KNa2LaCl6 [R3], neutral Cl vacancy (site 2 of 2), 30-atom cell
functional: BLYP
net spin magnetic moment per cell: 0.963 μ_B
max. atomic spin moment ms: 0.245 μ_B

NaCd₄As₃ [#166], Hg_Cd center (3-fold site), 1 in 16
functional: vdW-DF3-opt1
remark: doubtful: it includes the strain energy of another functional's geometry
substitution energy E_sub: 0.31 eV

V3Si4Ge2 [C2]
functional: r²SCAN
density of states within about 0.4 eV of the Fermi energy: 0.451 states/eV per atom
enthalpy of mixing ΔH_mix from the P6222 end members VSi₂ and VGe₂: 29.25 meV per atom

half-Heusler TiPtGe [#216], Mo_Ge center, 25% Mo
functional: DFT-LDA
remark: doubtful: the moment doesn't fit the electron count, so bands are partly filled on this k-mesh
theoretical energy gap between occupied and unoccupied states: 0.000 eV

Ca₂Pd₃Sb₂ [#12]
functional: PBEsol+DMFT
largest screened d-shell local moment in the paramagnetic phase: 0.014 μ_B
largest instantaneous d-shell magnetic moment: 0.610 μ_B

Sb₂Se₃, Bi_Se center (site 1 of 2) in a sheet, 1 in 18
functional: HSE
remark: doubtful: the result may have an error that comes from the set-up or the analysis
workfunction: 4.32 eV

TiW₂Mn [#129], (100) surface, 8.6 Å film
functional: v2-sregTM
remark: doubtful
density of states within about 0.2 eV of the Fermi energy: 0.896 states/eV per atom

L12 Co₃Pd, (111) surface, 8.3 Å film
functional: MACE-MPA-0 (machine-learned potential)
surface energy: 1.77 J/m2

YFeGe₂ [#166], neutral Ge_Fe center, 32-atom cell, from the pure elements
functional: HSE
remark: not the ground state; doubtful: it includes the strain energy of another functional's geometry
defect formation energy: 0.98 eV

BaLaNi₂As₂ [#164], Pb_As center, 1 in 8
functional: HSE
density of states within about 0.4 eV of the Fermi energy: 0.379 states/eV per atom

Ga₂Si₂O₇ [#14]
functional: BEEF-vdW
electron effective mass m*: 0.41 m_e

Ba₂Cu₂O₃ [#12]
functional: r2SCAN+D4
electron effective mass m*: 0.93 m_e

rhombohedral PbZrO₃ [#161]
functional: GGA-PBEsol
remark: doubtful: two programs disagree under PBEsol
C11: 222.7 GPa
C12: 105.8 GPa
C33: 149.0 GPa
ν_VRH: 0.293
speed of sound (longitudinal, polycrystalline): 4.781 km s⁻¹

MnNi₂Zn [#139], (100) surface, 7.5 Å film
functional: HSE12s
remark: doubtful
workfunction: 4.08 eV

Sc₂Pd [#227], Ag_Pd center, 1 in 8
functional: HISS
theoretical energy gap between occupied and unoccupied states: 0.000 eV
net spin magnetic moment per cell: 1 μ_B
max. atomic spin moment ms: 0.085 μ_B

Ba₃Al₅ [#194], neutral Va_Al center (10-fold site), 32-atom cell, Al-rich
functional: MS-B86bl
remark: doubtful: it includes the strain energy of another functional's geometry
defect formation energy: 1.67 eV

Ba4SbSe2Br [I4/mmm]
functional: r²SCAN
theoretical widest gap in the density of states around EF: 0.848 eV
theoretical energy gap between occupied and unoccupied states: 0.848 eV

Cd₅SSe₄ [#87]
functional: GGA-PBEsol
cell volume per atom: 21.7 A^3/atom

stannite Cu₂ZnGeS₄, C_Zn center, 1 in 5
functional: r²SCAN
substitution energy E_sub: 6.81 eV

YScTe₃ [#11], (010) surface, 4.2 Å film
functional: HSE
theoretical Eg (direct): 2.146 eV

MnCu₂Al Heusler alloy, (110) surface, 8.3 Å film
functional: MACE-MPA-0 (machine-learned potential)
surface energy: 1.46 J/m2

SnGe₄S₂Se₃ [#160], neutral Va_Ge center (site 2 of 4), 40-atom cell, from the pure elements
functional: PET-OMAD-S (machine-learned potential)
defect formation energy: 0.17 eV

MoPd₁₂ [#204]
functional: HSE
theoretical VBM–CBM gap: 0.00 eV

Y2FeAl2Ga4 [I4/mmm]
functional: r²SCAN
density of states within about 0.4 eV of the Fermi energy: 0.363 states/eV per atom
spin polarization around the Fermi energy: -30.57 %
G_VRH: 28.44 GPa
VRH Young's modulus: 76.87 GPa
largest normal-mode wavenumber at the simulation cell's Brillouin-zone center: 342.0 cm^-1
max. atomic spin moment ms: 2.298 μ_B

MgZnTe2 [Pna21]
functional: DFT-LDA
remark: doubtful: it includes the strain energy of another functional's geometry
ΔHf: -0.59 eV/atom

In3Ga3N2As4 [Cm], O substituting for N, 1 in 6
functional: GGA-PBEsol
remark: doubtful
substitution energy E_sub: -1.96 eV

Ni6In2N [Fm-3m], (111) surface, 4.3 Å film
functional: N12
density of states within about 0.2 eV of the Fermi energy: 0.922 states/eV per atom

Pb₃SnS₄ [#11], Li_Pb center (site 2 of 3), 1 in 12
functional: HSE
remark: doubtful
substitution energy E_sub: -0.56 eV

InAl₂P₂As [#119], (100) surface, 6.0 Å film
functional: HISS
EA: 4.75 eV

Cd₃HgZn₄S₈ [#6], In_Cd center (site 3 of 3), 1 in 6
functional: HSE
remark: doubtful: it includes the strain energy of another functional's geometry
substitution energy E_sub: 1.13 eV

Ca₂CdBi₂ [#36], (100) surface, 7.1 Å film
functional: HSE
EA: 3.73 eV

SrNi₄SbAs₂ [#123]
functional: GGA-PBEsol
density of states within about 0.4 eV of the Fermi energy: 0.779 states/eV per atom